[LDA] monoclinic V2CdCl6 in #12 (remark: not the ground state): electron effective mass = 0.54 m0
[HISS] monoclinic Pb3S2I2 in #12: electron effective mass = 0.42 m0
[AK13] tetragonal ordered ZnGe0.5Si0.5P2 in #82: electron effective mass = 0.60 m0
[r2SCAN] monoclinic Sr4O2SBr2 in #12: electron effective mass = 0.38 m0
[PBEsol] Zn2InGa3O8 in R-3m: electron effective mass = 0.22 m0
[r2SCAN] orthorhombic HfSi2GeO8 in #35: electron effective mass = 0.48 m0
[r2SCAN+D3(BJ)] tetragonal PoGa2S4 in #87: electron effective mass = 0.37 m0
[r2SCAN+rVV10] monoclinic Sn2PbGeSe2Te2 in #6 (remark: doubtful): electron effective mass = 0.27 m0
[SOGGA11] cubic Sr2AuP in #225: electron effective mass = 0.16 m0
[HSE06] CsNaPdO2 in C2/m: electron effective mass = 0.67 m0
[PBEsol] tetragonal Mg2AuGaS4 in #121: electron effective mass = 0.18 m0
[r2SCAN] cubic Ac4SeS3Cl4 in #215: electron effective mass = 0.67 m0